Computed values

GdRu2P2 (I4/mmm), (101) surface, ending in P over Ru by DFT (r2SCAN) -> moment within spheres of topmost atoms (Gd) 7.06 μB
In2BiS4 (P4/nnc) by r²SCAN+rVV10 -> energy above hull 41 meV/atom, cohesive energy 3.50 eV/atom, density 4.98 g/cm³, formation energy with spin-orbit coupling -0.593 eV/atom